Computed values

[r²SCAN] bixbyite In2O3 [Ia-3], Ag_In center, ground-state structure at each charge state q (remark: its two charges lie on unlike sites or axes; not checked against measurements): (+1/0) level relative to the valence band maximum = 0.47 eV, shift per unit pressure of the (+1/0) defect level measured from the valence band edge, E_T − E_V = 16 meV/GPa, linear pressure coefficient of E_CBM − ε(+1/0) = 17 meV/GPa